Calculated properties

Task: estimate the ωB97M-V//ωB97X-D3(BJ) result for the gas-phase dissociation Ru(CO)(PH3) → Ru(CO) + PH3 (remark: not checked against measurements; a ground state's spin is unsure).
Answer: bond dissociation energy at 0 K 1.22 eV

Q: What does B2GP-PLYP-D3(BJ)//ωB97X-D3(BJ) give for the gas-phase bond fission of IrO2I2 yielding IrO2I + I (remark: not checked against measurements; spin-contaminated)?
A: The bond dissociation energy at 0 K is 0.28 eV.